HISS predicts that a Ga dangling bond (backed by three N) with added O near the interface of SiO2 on the polar faces of GaN (Ga-face GaN(0001)/SiO₂, interface no. 1, 0.6 Å on the GaN side) (remark: one site in one model; a lower structure may be missing; the passivant also bonds to other atoms; a nearby site is lower; a lower state of another sort isn't counted; the same calculation in HSE06 missed its lab check) has a trap energy E_T − E_V for the +1/-1 transition, with respect to the GaN valence band of 1.39 eV.
hybrid DFT (HSE06) gives an N vacancy near the interface of Al2O3 on GaN(0001) (1.5 Å into the GaN from interface 1, the Ga face, (0001), of GaN against Al2O3) (remark: one site in one model; a metastable level; this method missed its lab check) a trap energy E_T − E_V for the 0/-1 transition, with respect to the GaN valence band of 2.74 eV.